{"formula": "amorphous Sn42Si24Zr20In14 oxide", "xc": "r2SCAN+rVV10", "remark": "a learned potential made the glass", "mass density [g/cm3]": 5.425, "Young's modulus of elasticity [GPa]": 102.671, "average cation CN": 5.495, "average bond length d_avg [Å]": 2.016, "formation energy per atom [eV per atom]": -2.399}